{"compound": "amorphous SiO2 with 4.1 OH/nm²", "system": "bis(ethylcyclopentadienyl)ruthenium adsorbed on a full inhibitor layer of (3-aminopropyl)triethoxysilane (bound by APTES + H* → SiC7H18NO2* + C2H6O; 1.4 per nm²), less one molecule per cell,, 1.45 nm² surface unit cell", "method": "r2SCAN+rVV10", "remark": "one patch of a glass that a learned potential made; the slab has a lower form", "shortest Ru–H distance between the molecule and the surface (Ru in the molecule, H in the surface) [Å]": 2.58, "precursor Ru height above the top non-hydrogen atom of the undisturbed layer [Å]": -0.9, "net Bader charge of the adsorbed molecule [e]": 0.06}
{"compound": "amorphous TiO2 with 4.1 OH/nm²", "system": "bis(ethylcyclopentadienyl)ruthenium adsorbed on a full inhibitor layer of acetic acid (bound by AcOH + OH* → C2H3O2* + H2O; 4.1 per nm²), less one molecule per cell,, 1.46 nm² surface unit cell", "method": "r2SCAN+rVV10", "remark": "one patch of a glass that a learned potential made", "shortest Ru–H distance between the molecule and the surface (Ru in the molecule, H in the surface) [Å]": 2.69, "precursor Ru height above the top non-hydrogen atom of the undisturbed layer [Å]": 1.7, "net Bader charge of the adsorbed molecule [e]": 0.06}